Calculations on a vacant S site near the amorphous SiO2/monolayer MoS2 interface (1.5 Å into the monolayer MoS2 from interface 2, at a site bonded to 3 Mo, Fermi level at the VBM of monolayer MoS2, against orthorhombic S8) with r2SCAN+rVV10 (remark: one site in one model; not converged with the cell's size; not checked against measurements) yield an E^f (q = 0) of 2.94 eV and an E^f (q = -2) of 6.22 eV.
With DD-PBE0, we obtain for Cl on O's site in amorphous In-Ga-Zn oxide (In:Ga:Zn = 2:3:1) (at an O site originally bonded to Ga at 1.84 Å, Ga at 1.85 Å, In at 2.16 Å, Fermi level at the conduction band minimum, against ½Cl2 and ½O2) (remark: a learned potential made the glass; not checked against measurements; one site in one model; the ion has left its site, so it's more like an interstitial near a neutral vacancy) a defect formation energy E^f[X^q] for q = -1 of 2.60 eV.
Calculations on Ru(cyclo[C(CHCH3)CHCHCHCHCH])(chd) adsorbed on Ru(0001) (chd: 1,3-cyclohexadiene) with rev-vdW-DF2 (remark: this method missed its lab check) yield an E_form (ref. Ru(s), CH4(g), H2(g)) of 10.86 eV.
With r2SCAN+rVV10//rev-vdW-DF2, we obtain for C2* on Co(0001) (remark: the same calculation in rev-vdW-DF2 missed its lab check) an E_f (vs. CH4(g), H2(g)) of 3.74 eV.
With r2SCAN+rVV10//rev-vdW-DF2, we obtain for adsorbed Al(N(CH3)3) fragment on the mixed Al–Ir-terminated (110) facet of IrAl (remark: the same calculation in rev-vdW-DF2 missed its lab check) an energy of formation from Al(s), CH4(g), NH3(g) and H2(g) of 0.16 eV.
Calculations on one Cl atom replacing one O atom in amorphous In-Ga-Zn oxide (In:Ga:Zn atomic ratio 1:3:2) (mean over sites, Fermi level at the conduction band minimum, against ½Cl2 and ½O2) with DFT-r2SCAN (remark: a learned potential made the glass; not checked against measurements; some of its traps are shallow in r2SCAN, and may ionise in a larger cell) yield a defect formation energy E^f[X^q] for q = -1 of 2.99 eV.
Calculations on acac adsorbed on Al-terminated θ-CuAl2(001) precovered with 10.9 O per nm² (1.46 nm² cell, acac: acetylacetonate) with RPBE//rev-vdW-DF2 (remark: the same calculation in rev-vdW-DF2 missed its lab check on clean surfaces; the surface itself rearranges; the layer has a lower arrangement that the search missed; may include a further rebuilding of the surface) yield a formation energy relative to CH4(g), H2O(g) and H2(g) of 4.34 eV and a change in adsorbate binding energy from the clean surface (positive = weakened, negative = strengthened) of -0.33 eV.
With optB88-vdW//rev-vdW-DF2, we obtain for Sc(CH3C(CH2)CH3)Cl2 adsorbed on the Al/Sc-terminated Al3Sc(111) surface (remark: the same calculation in rev-vdW-DF2 missed its lab check) an energy of formation from Sc(s), CH4(g), HCl(g) and H2(g) of -2.93 eV.
With DFT-HSE06, we obtain for interstitial Cl in a non-crystalline In-Ga-Zn mixed oxide (In:Ga:Zn = 1:3:6 by moles of metal) (at a site where it rests at charge -1 as a chloride ion, with Cl bonded to Zn at 2.28 Å, Zn at 2.34 Å, Fermi level at the conduction band minimum, against ½Cl2) (remark: a learned potential made the glass; not checked against measurements; one site in one model) a defect formation energy E^f[X^q] for q = -1 of -0.86 eV.
With DFT-r2SCAN, we obtain for O vacancy in the vicinity of the a-InGaZn4O7/a-HfO2 interface (5.4 Å into the amorphous HfO2 from interface 1, at a site bonded to 3 Hf, Fermi level at the VBM of amorphous InGaZn4O7, against O2 molecules) (remark: one site in one model; the defect moves or rebonds away from this site; not converged with the cell's size; a lower structure may be missing; not checked against measurements) an E^f (q = +2) of -0.26 eV.
With DFT-HSE06, we obtain for an O vacancy near an interface of the HfO2/SiO2/Si(001) stack (0.1 Å into the amorphous HfO2 from interface 2, the first interface of SiO2 with HfO2, at a site bonded to 2 Hf + 1 Si, Fermi level at the VBM of Si, against O2 molecules) (remark: one site in one model; the defect moves or rebonds away from this site; not checked against measurements) an E^f (q = +1) of 5.69 eV.
Calculations on CH3CH2O* on Ir(111) with RPBE//rev-vdW-DF2 (remark: the same calculation in rev-vdW-DF2 missed its lab check) yield a formation energy relative to CH4(g), H2O(g) and H2(g) of 2.64 eV.
Calculations on an O vacancy holding one H in amorphous In-Ga oxide (In:Ga = 1:2) (mean over sites, Fermi level at the conduction band minimum, against ½O2 and ½H2) with DFT-r2SCAN (remark: a learned potential made the glass; not checked against measurements) yield a defect formation energy E^f[X^q] for q = +1 of 3.39 eV.
Calculations on Mo(cyclo[C(CHCH3)CHCHCHCH])(EtCp) adsorbed on Mo(110) with r2SCAN+rVV10//rev-vdW-DF2 (remark: the same calculation in rev-vdW-DF2 missed its lab check) yield an E_form (ref. Mo(s), CH4(g), H2(g)) of 11.75 eV.
With optB88-vdW//rev-vdW-DF2, we obtain for CH2ICH* on W(110) (remark: the same calculation in rev-vdW-DF2 missed its lab check; some starts fell apart, so it may be short-lived) a formation energy relative to CH4(g), HI(g) and H2(g) of 0.59 eV.
With HISS, we obtain for one added water molecule (whole or as two hydroxyls) in amorphous In-Zn oxide (In:Zn = 2:1) (at a site beside a void where it rests at charge 0 as two hydroxyls, with O bonded to In at 2.20 Å, In at 2.31 Å, In at 2.40 Å, and O bonded to Zn at 2.02 Å, In at 2.26 Å, Fermi level at the conduction band minimum, against water vapour) (remark: a learned potential made the glass; not checked against measurements, and a related check on crystals missed; without dispersion; one site in one model) a defect formation energy E^f[X^q] for q = 0 of -1.41 eV.
Calculations on cyclo-CH(SiI2)CHCHCHCH adsorbed on the Si/Ti-terminated Ti5Si3(0001) surface with rev-vdW-DF2 (remark: this method missed its lab check; the surface itself rearranges; the program warned about an electronic state) yield a reaction energy of formation from gaseous HI, SiH4, CH4 and H2 of 1.21 eV.
With r2SCAN+rVV10//rev-vdW-DF2, we obtain for CHC(ads) on the mixed Si–Ti termination of C54-TiSi2(131) (unit cell edges a < b < c) (remark: the same calculation in rev-vdW-DF2 missed its lab check) an E_f (vs. CH4(g), H2(g)) of 2.72 eV.
With optB88-vdW//rev-vdW-DF2, we obtain for RhCl(PF3) on I-precovered Rh(111) (4.0 I/nm²) (1.01 nm² cell) (remark: the same calculation in rev-vdW-DF2 missed its lab check on clean surfaces) a reaction energy of formation from solid rhodium and the gases HCl, HF, PH3 and H2 of -3.19 eV and a change in adsorbate binding energy from the clean surface (positive = weakened, negative = strengthened) of 0.24 eV.
With DFT-r2SCAN, we obtain for substitutional silicon on the carbon site in the vicinity of the polar-face 4H-SiC/SiO2 interface (0.4 Å into the 4H-SiC from interface 2, the C face, (000-1), of 4H-SiC against SiO2, at a site bonded to 4 Si, Fermi level at the VBM of 4H-SiC, against Si and graphite) (remark: one site in one model; includes a wider rearrangement of the stack; not converged with the cell's size; not checked against measurements) an E^f (q = -2) of 10.06 eV.
Calculations on Rh(CH3C(O)CC(CH3)O)(acac) adsorbed on Al/Rh-terminated RhAl(110) (acac: acetylacetonate) with optB88-vdW//rev-vdW-DF2 (remark: the same calculation in rev-vdW-DF2 missed its lab check) yield an energy of formation from Rh(s), CH4(g), H2O(g) and H2(g) of 8.86 eV.
With DFT-HSE06, we obtain for N occupying the oxygen site in a-Ga2O3 (at an O site originally bonded to Ga at 1.86 Å, Ga at 1.89 Å, Ga at 1.96 Å, Fermi level at the conduction band minimum, against ½N2 and ½O2) (remark: a learned potential made the glass; not checked against measurements, and a related check on crystals missed; one site in one model) a defect formation energy E^f[X^q] for q = +1 of 6.50 eV and a defect formation energy E^f[X^q] for q = -1 of 2.93 eV.
With DFT-HSE06, we obtain for interstitial H near the interface of SiO2 on Si(001) under 1.5% biaxial tension (0.4 Å into the amorphous SiO2 from interface 1, bonded to 1 Si at charge +1, bonded to 1 H at charge -1, Fermi level at the VBM of Si, against H2 molecules) (remark: one site in one model; includes a wider rearrangement of the stack; not checked against measurements) an E^f (q = +1) of -0.08 eV.
With DFT-HSE06, we obtain for an interstitial O2 molecule in amorphous In-Ga-Zn oxide (In:Ga:Zn = 1:1:4) (at a site beside a void where it rests at charge 0 as a triplet O2 molecule, with O bonded to Zn at 2.48 Å, and O bonded to no metal, Fermi level at the conduction band minimum, against O2 gas) (remark: a learned potential made the glass; not checked against measurements, and a related check on crystals missed; without dispersion; one site in one model) a defect formation energy E^f[X^q] for q = 0 of 1.04 eV, a defect formation energy E^f[X^q] for q = -1 of 0.39 eV and a defect formation energy E^f[X^q] for q = -2 of -0.07 eV.